First-principles data

1. bare Si(100), with buckled dimers (p(2×2)), N atom (in N2, which has no bond to the surface; bonded to N; one of 2 alike) of reacted N2O (split into N2 (with no bond to the surface) and O (on Si)), coverage 0.85 per nm²: r2SCAN+rVV10 (remark: other products may be lower) interatomic distance between bonded N atoms 1.09 Å, height relative to the topmost heavy atom of the surface before adsorption 2.4 Å
2. monoclinic hafnium oxide, N_O–N_O, charge state +4, 3-fold coordinated O site, C1 symmetry: PBEsol at r2SCAN's lattice d(N–N) at the defect 1.130 Å
3. baddeleyite (zirconia), N_O–N_O, charge state +4, 3-fold coordinated O site, C1 symmetry: r2SCAN d(N–N) at the defect 1.114 Å, total magnetic moment (spin contribution) 0 μ_B
4. Si2N2O [Cmc21], N on O's site next to N on O's site, charge +2, C1 but nearly Cs symmetry: PBEsol at r2SCAN's lattice d(N–N) at the defect 1.274 Å
5. gaseous benzotriazole, N atom (bonded to N and C), gas phase, single molecule: r2SCAN+rVV10 interatomic distance between bonded N atoms 1.29 Å, N-C bond distance 1.38 Å
6. clean (110) surface of RuAl, N atom (bonded to N, and to Ru of the surface) of intact adsorbed N2, surface coverage 1.00 nm⁻²: r2SCAN+rVV10 interatomic distance between bonded N atoms 1.11 Å, adsorbate–surface N–Ru bond length 1.97 Å, height relative to the topmost heavy atom of the surface before adsorption 2.1 Å
7. bare Cu(111) surface, N atom (bonded to N and C, and to Cu of the surface) of intact adsorbed benzotriazole, surface coverage 1.14 nm⁻²: r2SCAN+rVV10 interatomic distance between bonded N atoms 1.32 Å, N-C bond distance 1.37 Å, adsorbate–surface N–Cu bond length 2.07 Å, height relative to the topmost heavy atom of the surface before adsorption 2.0 Å
8. IGZO [P2/m, #10], N_O–N_O, host with Ga and Zn in rows, net charge +1, approximately C2h but strictly Ci: RPBE at r2SCAN's lattice (remark: the defect has a further local mode, which wasn't calculated) d(N–N) at the defect 1.412 Å
9. beta-silicon nitride, N_Si defect, defect charge -3, C1 point symmetry: PBEsol at r2SCAN's lattice (remark: further local modes may be missing) smallest bond length r(N–N) in the defect center 1.461 Å
10. adsorbate-free cubic-phase TaN(100) with structural distortion, N atom (in N2; bonded to N, and to Ta of the surface) of reacted N2O (split into N2 (on Ta) and O (on Ta)), surface coverage 0.65 nm⁻²: r2SCAN+rVV10 (remark: the thin slab distorts; the surface is metastable, as it has a lower form; other products may be lower) interatomic distance between bonded N atoms 1.11 Å, adsorbate–surface N–Ta bond length 2.12 Å, height relative to the topmost heavy atom of the surface before adsorption 1.5 Å
11. wurtzite GaN [P63mc], interstitial N, charge 0, Cs symmetry: PBEsol at r2SCAN's lattice d(N–N) at the defect 1.348 Å
12. boron nitride [F-43m, #216], N_i defect, tetragonal (D2d) defect with net charge -1: PBEsol at r2SCAN's lattice d(N–N) at the defect 1.311 Å
13. bare Rh(111) surface, N atom (bonded to N) of intact adsorbed N2, surface coverage 1.01 nm⁻²: r2SCAN+rVV10 interatomic distance between bonded N atoms 1.11 Å, height relative to the topmost heavy atom of the surface before adsorption 3.2 Å
14. dried a-SiO2 with strained, exposed Si atoms and 1.4 free OH groups per nm², N atom (bonded to N and C, and to Si of the surface) of intact adsorbed benzotriazole, surface coverage 0.69 nm⁻²: r2SCAN+rVV10 (remark: one small patch, and a learned potential made the glass; the surface is metastable, as it has a lower form) interatomic distance between bonded N atoms 1.30 Å, N-C bond distance 1.38 Å, adsorbate–surface N–Si bond length 1.89 Å, height relative to the topmost heavy atom of the surface before adsorption 0.2 Å
15. (2×2)-O_fcc/Ir(111) at θ_O = 0.25, N atom (bonded to N and C) of intact adsorbed benzotriazole, surface coverage 0.98 nm⁻²: r2SCAN+rVV10 interatomic distance between bonded N atoms 1.30 Å, N-C bond distance 1.36 Å, height relative to the topmost heavy atom of the surface before adsorption 1.6 Å
16. alpha-alumina [R-3c, #167], N_O–N_O, defect charge 0, C1 point symmetry: PBEsol at r2SCAN's lattice d(N–N) at the defect 1.666 Å
17. 4H-silicon carbide, N_C–N_i, 4H polytype, charge state 0, point group Cs: RPBE at r2SCAN's lattice d(N–N) at the defect 1.409 Å
18. Ru(0001)-(2×2) with 0.25 ML of O in hcp sites, N atom (bonded to N and O) of intact adsorbed N2O, surface coverage 0.99 nm⁻²: r2SCAN+rVV10 (remark: at best metastable, as a reacted form is lower) interatomic distance between bonded N atoms 1.13 Å, N-O bond distance 1.18 Å, height relative to the topmost heavy atom of the surface before adsorption 2.0 Å
19. bare CoSi2(111), ending in a Si-Co-Si trilayer, N atom (bonded to N, and to Co of the surface) of intact adsorbed N2, coverage 0.91 per nm²: r2SCAN+rVV10 interatomic distance between bonded N atoms 1.11 Å, adsorbate–surface N–Co bond length 1.81 Å, height relative to the topmost heavy atom of the surface before adsorption 1.6 Å
20. zincite (zinc oxide), N_O–N_O, defect charge +2, C1 point symmetry: r2SCAN (remark: the structure may be metastable in r2SCAN; the structure changed as it relaxed) d(N–N) at the defect 1.113 Å, total magnetic moment (spin contribution) 0 μ_B
21. clean (100) surface of TiN, N atom (bonded to N) of intact adsorbed N2, surface coverage 0.86 nm⁻²: r2SCAN+rVV10 interatomic distance between bonded N atoms 1.11 Å, height relative to the topmost heavy atom of the surface before adsorption 3.2 Å